DFT results

Formula, System, Functional, Mean net Bader charge of Ce [e], Mean net Bader charge of Hf [e], Mean net Bader charge of O [e]
Ce-doped polar orthorhombic HfO2 (Pca2₁) with Ce on 18.8% of cation sites, "stress-free, one quasi-random Hf26Ce6O64 cell", r2SCAN+rVV10, 2.41, 2.73, -1.33
polar orthorhombic (Pca21) HfO2 with Ce on 25% of the cation sites, "stress-free, one quasi-random Hf24Ce8O64 cell", r2SCAN+rVV10, 2.41, 2.73, -1.32